Computed values

formula & symmetry & theory & field gradient Vzz (Pd) [×10²¹ V/m²] & field gradient's asymmetry (Pd) & quadrupole coupling size (Pd) [MHz] & highest NQR line (Pd) [MHz] \\
\hline
Mg3Pd2Ga4 & C2/m & r²SCAN & 3.30 & 0.45 & 52.7 & 15.2 \\